Simulation summary

According to DFT (PBEsol), ordered InGa₀.₅Al₀.₅O₃ [R3, rhombohedral] has a hole effective mass (harmonic mean over directions) of 1.692 m0.
As measured, CdS (P63mc) has a hole mass of 0.8 m_e (density-of-states). According to DFT-LDA, wurtzite cadmium sulphide has a hole effective mass (harmonic mean over directions) of 0.287 m0.
At the DFT-LDA level, ordered Sc₀.₈In₀.₂N [R3̄m, rhombohedral] (+1% uniaxial deformation along [112̄0]) shows a hole effective mass (harmonic mean over directions) of 0.379 m0, an energy relative to the unstrained structure of 1.265 meV per atom and a uniaxial stress σ (positive in tension) of 3.798 GPa.
According to revPBE, InN₅Sc₂Y₂ [Cm, monoclinic] has a hole effective mass (harmonic mean over directions) of 0.459 m0.
At the DFT (PBE) level, ordered Ge₀.₅Si₀.₅O₂ [Cm, monoclinic] (remark: doubtful) shows a hole effective mass (harmonic mean over directions) of 4.356 m0.
According to WC, AlInO₃ [R3m, rhombohedral] (biaxial ε_∥ = -3%, (112̄0) plane) (remark: doubtful) has a hole effective mass (harmonic mean over directions) of 1.573 m0.
At the vdW-DF-cx level, m-hafnia shows a hole effective mass (harmonic mean over directions) of 2.540 m0.
According to PBE+D3(BJ), Hf5S6Se4 [Cm] (-2% biaxial strain in the (001) plane) (remark: doubtful: the gap is so narrow that the bands may be inverted) has a hole effective mass (harmonic mean over directions) of 0.270 m0.
According to DFT (PBE), CdO₃Sn₂ [C2/m, monoclinic] (-1.2% uniaxial deformation along [010]) has a hole effective mass (harmonic mean over directions) of 1.991 m0, an energy relative to the unstrained structure of 1.121 meV per atom and a uniaxial stress σ (positive in tension) of -1.595 GPa.
At the DFT (PBEsol) level, Ga₂LaO₆Sc [P4/mmm, tetragonal] (lattice fixed to that of LaYGa₂O₆) (remark: doubtful) shows a hole effective mass (harmonic mean over directions) of 1.598 m0.
According to r²SCAN+D3(BJ), bromine trifluoride [Cmc2₁, orthorhombic] (+3% strain along [001], no Poisson relaxation) has a hole effective mass (harmonic mean over directions) of 1.968 m0, an energy relative to the unstrained structure of 0.452 meV per atom and a uniaxial stress σ (positive in tension) of 1.039 GPa.
According to DFT (PBE), As₂Ga₇P₅ [R3m, rhombohedral] has a hole effective mass (harmonic mean over directions) of 0.160 m0, a Hill-averaged shear modulus G_H of 48.02 GPa, a Hill Young's modulus E_H of 117.8 GPa, an elastic stiffness constant C11 of 143.7 GPa and an elastic stiffness constant C12 of 40.44 GPa.